Simulation summary

The N–Y complex (N_{i}–Y_{Al}) in w-aluminum nitride (charge +3, C1 symmetry, atom: the defect's N, with 2 N, 1 Al and 1 Y as neighbours) was studied in r²SCAN (remark: the structure may be metastable in r2SCAN), where its largest wavenumber from the one-atom partial Hessian (rest of the lattice frozen) equals 1174 cm⁻¹, its single-atom vibrational frequency along the axis of intermediate stiffness with all other atoms frozen equals 781 cm⁻¹ and its Einstein wavenumber along the softest principal axis (all other atoms fixed) equals 554 cm⁻¹.